a-SiO2 with a surface OH coverage of 4.1 per nm², reaction O-H* + HfCl4 → O-HfCl3* + HCl at a full inhibitor layer of butanoic acid (bound by nPrCOOH + OH* → C4H7O2* + H2O; 3.4 per nm²), less one molecule per cell,, 1.45 nm² supercell, gas pressure 10 Pa; transition-state theory on ωB97M-V//r2SCAN+rVV10 (remark: not checked against measurements; an unconfirmed saddle; one patch of a glass that a learned potential made; the slab has a lower form; with estimated vibrations); Arrhenius activation energy of the surface reaction starting from the adsorbed state at 250 °C: 0.86 eV; base-10 logarithm of the unimolecular rate constant from the adsorbed state in s⁻¹ at 250 °C: 4.8; decadic logarithm of the reverse reaction rate constant, k in s⁻¹, at 250 °C: 12.2; log10 of the reaction probability per impingement at T = 250 °C: 0.0
a-Al2O3 with a surface OH coverage of 7.2 per nm², reaction [C4H4N]* + MoCl5 → Cl* + [C4H4N]MoCl4 at a full inhibitor layer of pyrrole (bound by pyrrole + OH* → C4H4N* + H2O; 2.7 per nm²), less one molecule per cell,, 1.11 nm² supercell, gas pressure 10 Pa; transition-state theory on optB88-vdW//r2SCAN+rVV10 (remark: not checked against measurements; from a constrained structure, not a true saddle; one patch of a glass that a learned potential made; the slab has a lower form; with estimated vibrations); Arrhenius activation energy of the surface reaction starting from the adsorbed state at 400 °C: 0.84 eV; base-10 logarithm of the unimolecular rate constant from the adsorbed state in s⁻¹ at 400 °C: 6.9; log10 of the reaction probability per impingement at T = 400 °C: 0.0
hydroxylated monoclinic ZrO2(-111) with 4.5 bridging OH nm⁻², reaction O-H* + HfCp2Me2 → O-Hf(C5H5)2Me* + CH4 (HfCp2Me2 = bis(cyclopentadienyl)dimethylhafnium), 1.33 nm² supercell, gas pressure 10 Pa; transition-state theory on r2SCAN+rVV10 (remark: this method missed its lab check on sticking probabilities; includes a rearrangement of the surface); Arrhenius activation energy of the surface reaction starting from the adsorbed state at 250 °C: 0.33 eV; base-10 logarithm of the Arrhenius A factor for reaction from the adsorbed precursor state in s⁻¹ at 250 °C: 12.0; base-10 logarithm of the unimolecular rate constant from the adsorbed state in s⁻¹ at 250 °C: 8.8
bare W(110), reaction Mo(NMe2)4 → Mo(NMe2)3* + NMe2* (Mo(NMe2)4 = tetrakis(dimethylamido)molybdenum) at a full inhibitor layer of aniline (bound by aniline → C6H6N* + ½ H2; 2.0 per nm²), less one molecule per cell,, 1.48 nm² cell, gas at 10 Pa; transition-state theory on rev-vdW-DF2//r2SCAN+rVV10 (remark: not checked against measurements; with estimated vibrations); Arrhenius activation energy of the surface reaction starting from the adsorbed state at 250 °C: 0.11 eV; base-10 logarithm of the unimolecular rate constant from the adsorbed state in s⁻¹ at 250 °C: 12.0; decadic logarithm of the reverse reaction rate constant, k in s⁻¹, at 250 °C: 5.4; log10 of the reaction probability per impingement at T = 250 °C: 0.0
bare Cu(111), reaction [C2H3O2]* + Hf(NMe2)4 → NMe2* + [C2H3O2]Hf(NMe2)3* (Hf(NMe2)4 = tetrakis(dimethylamido)hafnium) at a full inhibitor layer of acetic acid (bound by AcOH → C2H3O2* + ½ H2; 6.7 per nm²), less one molecule per cell,, 1.48 nm² cell, gas at 10 Pa; transition-state theory on rev-vdW-DF2//r2SCAN+rVV10 (remark: not checked against measurements; from a constrained structure, not a true saddle; the top may be a constrained point on the way into the layer; with estimated vibrations); Arrhenius activation energy of the surface reaction starting from the adsorbed state at 250 °C: 0.50 eV; base-10 logarithm of the unimolecular rate constant from the adsorbed state in s⁻¹ at 250 °C: 5.1; decadic logarithm of the reverse reaction rate constant, k in s⁻¹, at 250 °C: 9.0; log10 of the forward rate per site in s⁻¹ at 250 °C, ignoring the reverse reaction: -5.3
Ru(0001)-(1×1)-H with H in fcc sites, reaction SiMe3(NMe2) → C5H14NSi* + H* (by C-H scission; SiMe3(NMe2) = (dimethylamino)trimethylsilane), 1.01 nm² supercell, gas pressure 10 Pa; transition-state theory on optB88-vdW//r2SCAN+rVV10 (remark: r2SCAN+rVV10 missed its lab check on sticking probabilities; a structure isn't fully relaxed; another reaction may be faster; the saddle may be that of another motion); Arrhenius activation energy of the surface reaction starting from the adsorbed state at 250 °C: 1.32 eV; base-10 logarithm of the unimolecular rate constant from the adsorbed state in s⁻¹ at 250 °C: -0.7; decadic logarithm of the reverse reaction rate constant, k in s⁻¹, at 250 °C: 10.3; log10 of the reaction probability per impingement at T = 250 °C: -11.1
a-Si3N4 with an areal density of 4.3 per nm² for NH2 and 4.3 per nm² for NH, reaction N-H* + SiMe3(NEt2) → N-SiMe3* + HNEt2 (SiMe3(NEt2) = (diethylamino)trimethylsilane), 1.16 nm² supercell, gas pressure 10 Pa; transition-state theory on optB88-vdW//r2SCAN+rVV10 (remark: r2SCAN+rVV10 missed its lab check on sticking probabilities; its edge-sharing tetrahedra may be unusually reactive; one patch of a glass that a learned potential made; the slab has a lower form); Arrhenius activation energy of the surface reaction starting from the adsorbed state at 250 °C: 1.49 eV; base-10 logarithm of the unimolecular rate constant from the adsorbed state in s⁻¹ at 250 °C: -3.7; decadic logarithm of the reverse reaction rate constant, k in s⁻¹, at 250 °C: -5.1; log10 of the reaction probability per impingement at T = 250 °C: -13.3
clean C54-TiSi2(001) surface, reaction [C6H6N]* + HfCl4 → Cl* + [C6H6N]HfCl3 at a full inhibitor layer of aniline (bound by aniline → C6H6N* + H*; 4.5 per nm²), less one molecule per cell,, 1.57 nm² supercell, gas pressure 10 Pa; transition-state theory on optB88-vdW//r2SCAN+rVV10 (remark: not checked against measurements; from a constrained structure, not a true saddle; the products lie above the transition state; the slab has a lower form; with estimated vibrations); Arrhenius activation energy of the surface reaction starting from the adsorbed state at 250 °C: 0.57 eV; base-10 logarithm of the unimolecular rate constant from the adsorbed state in s⁻¹ at 250 °C: 7.6; log10 of the reaction probability per impingement at T = 250 °C: -4.2
a-HfO2 with a surface OH coverage of 6.7 per nm², reaction [C5H7O2]* + HfCp2Cl2 → Cl* + [C5H7O2]Hf(C5H5)2Cl* (HfCp2Cl2 = dichlorobis(cyclopentadienyl)hafnium) at a full inhibitor layer of acetylacetone (enol) (bound by Hacac + OH* → C5H7O2* + H2O; 3.3 per nm²), less one molecule per cell,, 1.19 nm² supercell, gas pressure 10 Pa; transition-state theory on rev-vdW-DF2//r2SCAN+rVV10 (remark: not checked against measurements; one patch of a glass that a learned potential made; with estimated vibrations); Arrhenius activation energy of the surface reaction starting from the adsorbed state at 250 °C: 1.16 eV; base-10 logarithm of the unimolecular rate constant from the adsorbed state in s⁻¹ at 250 °C: 2.2; decadic logarithm of the reverse reaction rate constant, k in s⁻¹, at 250 °C: 8.2; log10 of the forward rate per site in s⁻¹ at 250 °C, ignoring the reverse reaction: -6.8
pristine (100) surface of TiN, reaction Mo(MeCp)(CO)2(NO) → O* + C8H7MoNO2* (Mo(MeCp)(CO)2(NO) = dicarbonyl(methylcyclopentadienyl)(nitrosyl)molybdenum) at a full inhibitor layer of acetylacetone (enol) (bound by Hacac → C5H7O2* + ½ H2; 3.4 per nm²), 1.78 nm² supercell, gas pressure 10 Pa; transition-state theory on rev-vdW-DF2//r2SCAN+rVV10 (remark: not checked against measurements; its electronic state is in doubt; with estimated vibrations); Arrhenius activation energy of the surface reaction starting from the adsorbed state at 250 °C: 2.05 eV; base-10 logarithm of the unimolecular rate constant from the adsorbed state in s⁻¹ at 250 °C: -9.2